DFT results

With HSE, we obtain for N_As-Sn_Ga in zinc-blende GaAs (charge 0, spin 1/2, about C3v symmetry, nucleus: As with 3 Ga at 2.45 to 2.46 Å and 1 Sn at 2.67 Å, 4.31 Å from the atom with the most spin, mean of 3 alike) (remark: the isotropic part lacks core polarization; in a test radical the isotropic part was over 25% off the all-electron value) an A_iso(⁷⁵As) of 138 MHz and a ⁷⁵As anisotropic hyperfine constant b (A∥ = a + 2b) of 25.9 MHz.